Simulation summary

With harmonic transition-state theory on rev-vdW-DF2, we obtain for *Ru(CH2CHCHCH2) + *O → *Ru(CH2CHCHCH) + *OH on Ru(0001) (remark: this method missed its lab check on barriers) a log10 of the forward rate constant in s⁻¹ (200 °C, per site at unit coverages) of -1.6, a log10 of the forward rate constant in s⁻¹ (300 °C, per site at unit coverages) of 1.0, a log10 of the forward rate constant in s⁻¹ (400 °C, per site at unit coverages) of 2.9 and a log10 of the backward rate constant in s⁻¹ (300 °C, per site at unit coverages) of 4.3.

Calculations on the reaction COOH* → CO* + OH* on Ir(111) with harmonic transition-state theory on rev-vdW-DF2 (remark: this method missed its lab check on barriers) yield a log10 of the forward rate constant in s⁻¹ (200 °C) of 9.0, a log10 of the forward rate constant in s⁻¹ (300 °C) of 9.8, a log10 of the forward rate constant in s⁻¹ (400 °C) of 10.4 and a log10 of the backward rate constant in s⁻¹ (300 °C, per site at unit coverages) of 6.3.

Calculations on the elementary step SiH2I* + * → SiHI* + H* on Mo(110) with harmonic transition-state theory on rev-vdW-DF2 (remark: this method missed its lab check on barriers) yield a log10 of the forward rate constant in s⁻¹ (200 °C) of 12.7, a log10 of the forward rate constant in s⁻¹ (300 °C) of 12.8, a log10 of the forward rate constant in s⁻¹ (400 °C) of 12.9 and a log10 of the backward rate constant in s⁻¹ (300 °C, per site at unit coverages) of 8.2.

With harmonic transition-state theory on rev-vdW-DF2, we obtain for the surface reaction Al(CH3)2ClF_ads → Al(CH3)2Cl_ads + F_ads on IrAl(110), Al/Ir termination (remark: this method missed its lab check on barriers) a log10 of the forward rate constant in s⁻¹ (200 °C) of 2.6, a log10 of the forward rate constant in s⁻¹ (300 °C) of 4.5, a log10 of the forward rate constant in s⁻¹ (400 °C) of 5.9 and a log10 of the backward rate constant in s⁻¹ (300 °C, per site at unit coverages) of 6.6.

Calculations on the reaction CH2C(CH)CH* → CH2CCH* + CH* on Ru/Si-terminated CsCl-type RuSi(110) with harmonic transition-state theory on RPBE//rev-vdW-DF2 yield a log10 of the forward rate constant in s⁻¹ (200 °C) of 2.4, a log10 of the forward rate constant in s⁻¹ (300 °C) of 4.3, a log10 of the forward rate constant in s⁻¹ (400 °C) of 5.6 and a log10 of the backward rate constant in s⁻¹ (300 °C, per site at unit coverages) of 5.5.

With harmonic transition-state theory on optB88-vdW//rev-vdW-DF2, we obtain for SiO* dissociation to O* and Si* on the Al/Rh-terminated RhAl(110) surface (remark: the same calculation in rev-vdW-DF2 missed its lab check on barriers) a log10 of the forward rate constant in s⁻¹ (200 °C) of 6.0, a log10 of the forward rate constant in s⁻¹ (300 °C) of 7.2, a log10 of the forward rate constant in s⁻¹ (400 °C) of 8.1, a log10 of the backward rate constant in s⁻¹ (300 °C, per site at unit coverages) of 10.9 and a log10 of the reaction probability per collision from the gas (300 °C) of 0.0.

Calculations on F atom transfer from adsorbed SiHF3 to the Si-terminated CoSi2(111) surface, leaving SiHF2* with harmonic transition-state theory on rev-vdW-DF2 (remark: this method missed its lab check on barriers) yield a log10 of the forward rate constant in s⁻¹ (200 °C) of 2.0, a log10 of the forward rate constant in s⁻¹ (300 °C) of 3.7, a log10 of the forward rate constant in s⁻¹ (400 °C) of 4.9, a log10 of the backward rate constant in s⁻¹ (300 °C, per site at unit coverages) of 1.9 and a log10 of the reaction probability per collision from the gas (300 °C) of -10.0.

Calculations on the reaction SiF3N(CH3)2* → SiF2N(CH3)2* + F* on Si-terminated tetragonal MoSi2(112) with harmonic transition-state theory on r2SCAN+rVV10//rev-vdW-DF2 (remark: the same calculation in rev-vdW-DF2 missed its lab check on barriers) yield a log10 of the forward rate constant in s⁻¹ (200 °C) of 4.2, a log10 of the forward rate constant in s⁻¹ (300 °C) of 5.4, a log10 of the forward rate constant in s⁻¹ (400 °C) of 6.3, a log10 of the backward rate constant in s⁻¹ (300 °C, per site at unit coverages) of -4.0 and a log10 of the reaction probability per collision from the gas (300 °C) of -4.6.